The (110) surface plane of PbSnS₂ (P4/mmm, no. 123) (t_film = 14.6 Å) was studied in PET-OMat-S (machine-learned potential), where its specific surface energy equals 0.2 J m⁻². Within MACE-MPA-0+D3(BJ) (machine-learned potential), S on the N site (next to 1 Ga and 3 In) in GaIn₂N₃ (P6₃mc, no. 186) (1-in-18 replacement) is found to have a substitutional energy of 0.5 eV. AlInN₂ (R3̄m, no. 166) was studied in PET-OMat-S (machine-learned potential), where its mean atomic volume equals 11 Å^3/atom. The (112̄0) surface plane of AlGa₄As₅ (R3m, no. 160) (t_film = 8.1 Å) was studied in optB88-vdW, where its VBM depth below vacuum equals 5.1 eV. A neutral Cr vacancy defect in CrMo₂TaN₄ (P3m1, no. 156) (32 atoms per supercell, pure elements as reference) was studied in DFT (PBEsol) (remark: doubtful: the cells may be in different spin or electronic states, so their differences needn't come from the stated change), where its formation energy equals 0.8 eV. The (010) surface plane of AlGa₃As₄ (Cm, no. 8) (t_film = 8.2 Å) was studied in PBE+D3(BJ) (remark: doubtful: it includes the strain energy of another functional's geometry), where its specific surface energy equals 0.9 J m⁻². Within HSE06@PBE, the (110) surface plane of rock-salt LiCl (t_film = 16.1 Å) is found to have a VBM depth below vacuum of 7.7 eV. Within optB88-vdW, Ti2W2Cu (Cm) is found to have a density of states within about 0.4 eV of the Fermi energy of 0.990 states/eV per atom.